According to HSE12, the Cu-In compound Cu3In in I4/mmm has a lowest zone-center optical phonon frequency (negative if imaginary) of 106.7 cm^-1.
At the HSE06 level, cesium hexafluoroosmate(V) (CsOsF6) in R-3 shows a lowest zone-center optical phonon frequency (negative if imaginary) of 22.73 cm^-1.
According to PET-MAD-S 1.6 (machine-learned potential), the zirconium gallium germanide ZrGa2Ge in P4/mmm (remark: doubtful: it relaxed to a cell whose proportions differ from the given one's by over 8%) has a lowest zone-center optical phonon frequency (negative if imaginary) of -110.9 cm^-1.
At the MACE-MPA-0 (machine-learned potential) level, ordered MnHgSe0.5Te1.5 in P3m1 (remark: not the ground state) shows a lowest zone-center optical phonon frequency (negative if imaginary) of 23.63 cm^-1.
At the r2SCAN level, the actinium indium selenide AcInSe2 in P2_1/m (keeping the AcInTe2 lattice) shows a lowest zone-center optical phonon frequency (negative if imaginary) of 25.88 cm^-1, an average high-frequency dielectric constant of 8.234 and a long-wavelength index of refraction (isotropic average) of 2.869.
According to HSE06, SnCaN2O8 in C2/m has a lowest zone-center optical phonon frequency (negative if imaginary) of -118.6 cm^-1.
At the rVV10 level, FeC2N2S2 in C2/m (remark: not the ground state) shows a lowest zone-center optical phonon frequency (negative if imaginary) of 116.0 cm^-1.
According to LDA, CdSnSeTe in Pmn2_1 has a lowest zone-center optical phonon frequency (negative if imaginary) of 33.26 cm^-1.
At the PET-OMat-S (machine-learned potential) level, the rubidium gold chloride Rb2AuCl in P4/mmm shows a lowest zone-center optical phonon frequency (negative if imaginary) of 43.70 cm^-1.
At the rVV10 level, the zirconium tin platinum selenide ZrSnPt3Se10 in P3m1 (P = 6 GPa) shows a lowest zone-center optical phonon frequency (negative if imaginary) of 25.92 cm^-1.
At the MACE-MPA-0 (machine-learned potential) level, the Ca-La-Zn-In compound CaLaZn3In in P3m1 (keeping the BaLaZn3In lattice) shows a lowest zone-center optical phonon frequency (negative if imaginary) of 44.26 cm^-1.
According to HSE06, the Ca-Sc-Cu-Al compound CaScCu2Al2 in P-3m1 has a lowest zone-center optical phonon frequency (negative if imaginary) of 102.4 cm^-1.